At the HSE06 level, PbS<sub>3</sub>SeZn<sub>2</sub> (space group Cm, no. 8) (same cell size and shape as Zn<sub>2</sub>SnSeS<sub>3</sub>) shows an average nearest-neighbour interatomic distance of 2.385 Å and an average Pb-site bond length (4 nearest neighbors) of 2.525 Å. According to r²SCAN, GeNiSc (space group Pnma, no. 62) (same cell size and shape as TiNiGe) has an average nearest-neighbour interatomic distance of 2.402 Å and an average Sc-site bond length (11 nearest neighbors) of 2.762 Å. According to r²SCAN, In3GaAlP5 (space group R3m, no. 160) (same cell size and shape as In3GaAlAs5) has an average nearest-neighbour interatomic distance of 2.520 Å and an average P-site bond length (4 nearest neighbors) of 2.572 Å. At the r²SCAN level, HfAu2Cu (space group P4/mmm) (on the lattice of TaAu2Cu) shows an average nearest-neighbour interatomic distance of 2.719 Å and an average Hf-site bond length (12 nearest neighbors) of 2.915 Å. At the r²SCAN level, Au<sub>2</sub>V<sub>3</sub> (space group I4/mmm, no. 139) (same cell size and shape as Ta<sub>3</sub>Au<sub>2</sub>) (remark: doubtful) shows an average nearest-neighbour interatomic distance of 2.755 Å and an average V-site bond length (14 nearest neighbors) of 2.983 Å. According to r2SCAN+D3(BJ), NbS<sub>2</sub> (niobium disulfide) (space group R3m, no. 160) (same cell size and shape as NbSe<sub>2</sub>) has an average nearest-neighbour interatomic distance of 2.510 Å and an average S-site bond length (3 nearest neighbors) of 2.510 Å. According to r²SCAN, Al<sub>5</sub>InP<sub>6</sub> (space group C222, no. 21) (same cell size and shape as InAl<sub>5</sub>As<sub>6</sub>) has an average nearest-neighbour interatomic distance of 2.472 Å and an average P-site bond length (4 nearest neighbors) of 2.489 Å. According to r²SCAN, AgBaCaIrN (space group Imma, no. 74) (under biaxial strain of +1% in the (001) plane, other dimensions fixed) has an average nearest-neighbour interatomic distance of 2.527 Å, a d<sub>min</sub>(Ag–first shell) of 3.335 Å and a first-shell Ag bond distance (max.) of 3.335 Å. At the r²SCAN level, Al<sub>2</sub>Hf<sub>2</sub>Mo<sub>3</sub>Ta (space group C2, no. 5) (same cell size and shape as TaNb<sub>2</sub>Mo<sub>3</sub>Al<sub>2</sub>) shows an average nearest-neighbour interatomic distance of 2.580 Å and an average Hf-site bond length (14 nearest neighbors) of 2.951 Å. According to r²SCAN, AgAuLaPd (space group Pmmm, no. 47) (same cell size and shape as LaRhPdAu) has an average nearest-neighbour interatomic distance of 2.903 Å and an average Ag-site bond length (12 nearest neighbors) of 2.994 Å. At the r²SCAN level, BaCuZn<sub>3</sub> (space group I4mm, no. 107) (same cell size and shape as BaPtZn<sub>3</sub>) shows an average nearest-neighbour interatomic distance of 2.738 Å and an average Cu-site bond length (5 nearest neighbors) of 2.585 Å. At the r²SCAN level, BaCu<sub>3</sub>Rh<sub>2</sub> (space group P6/mmm, no. 191) (same cell size and shape as BaRh<sub>2</sub>Zn<sub>3</sub>) shows an average nearest-neighbour interatomic distance of 2.689 Å and an average Cu-site bond length (8 nearest neighbors) of 2.735 Å. At the r²SCAN level, L10 iron platinum (same cell size and shape as RuPt) shows an average nearest-neighbour interatomic distance of 2.712 Å and an average Fe-site bond length (12 nearest neighbors) of 2.728 Å. At the r²SCAN level, ScS (scandium monosulfide) (space group P-6m2, no. 187) (same cell size and shape as ScSe) shows an average nearest-neighbour interatomic distance of 2.761 Å and an average S-site bond length (6 nearest neighbors) of 2.761 Å. According to r²SCAN, AsIn<sub>5</sub>N<sub>2</sub>P<sub>2</sub> (space group R3m, no. 160) (under biaxial strain of +2.4% in the (0001) plane, other dimensions fixed) has an average nearest-neighbour interatomic distance of 2.368 Å, a d<sub>min</sub>(P–first shell) of 2.518 Å and a first-shell P bond distance (max.) of 2.572 Å. At the r²SCAN level, chalcopyrite-type zinc silicon phosphide (under biaxial strain of +2% in the (100) plane, other dimensions fixed) shows an average nearest-neighbour interatomic distance of 2.308 Å, a d<sub>min</sub>(Si–first shell) of 2.278 Å and a first-shell Si bond distance (max.) of 2.281 Å. At the r2SCAN+D3(BJ) level, Zr3S5Se (space group Cm) (on the lattice of Sn3S5Se) shows an average nearest-neighbour interatomic distance of 2.568 Å and an average Zr-site bond length (6 nearest neighbors) of 2.585 Å. At the r²SCAN level, AlAuBa<sub>2</sub> (space group P3m1, no. 156) (same cell size and shape as Ba<sub>2</sub>MgAu) shows an average nearest-neighbour interatomic distance of 2.968 Å and an average Al-site bond length (3 nearest neighbors) of 2.740 Å. According to r²SCAN, Cd<sub>2</sub>P<sub>2</sub>Sr (space group P-3m1, no. 164) (same cell size and shape as CaCd<sub>2</sub>P<sub>2</sub>) has an average nearest-neighbour interatomic distance of 2.692 Å and an average Sr-site bond length (6 nearest neighbors) of 3.042 Å. At the r²SCAN level, CNNb<sub>2</sub>Ta<sub>2</sub> (space group P-3m1, no. 164) (same cell size and shape as Ta<sub>2</sub>Mo<sub>2</sub>CN) shows an average nearest-neighbour interatomic distance of 2.152 Å and an average Nb-site bond length (3 nearest neighbors) of 2.141 Å. According to r²SCAN, L12 NbRh<sub>3</sub> (under biaxial strain of +3% in the (110) plane, other dimensions fixed) has an average nearest-neighbour interatomic distance of 2.734 Å, a d<sub>min</sub>(Rh–first shell) of 2.734 Å and a first-shell Rh bond distance (max.) of 2.816 Å. At the HSE06 level, CdHgZn2S4 (space group P-42m) (+5.4% shear strain between [110] and [001]) shows an average nearest-neighbour interatomic distance of 2.403 Å, a d<sub>min</sub>(S–first shell) of 2.354 Å and a first-shell S bond distance (max.) of 2.551 Å. At the HSE06 level, thortveitite-type indium germanate (space group C2/m, no. 12) (shear strain of +1.2% between the [100] and [010] directions) shows an average nearest-neighbour interatomic distance of 1.811 Å, a d<sub>min</sub>(Ge–first shell) of 1.724 Å and a first-shell Ge bond distance (max.) of 1.754 Å. At the r²SCAN level, N<sub>2</sub>Ti<sub>3</sub> (space group R3m, no. 160) (same cell size and shape as Hf<sub>3</sub>N<sub>2</sub>) shows an average nearest-neighbour interatomic distance of 2.129 Å and an average distance from the Ti site to its first coordination shell of 2.206 Å.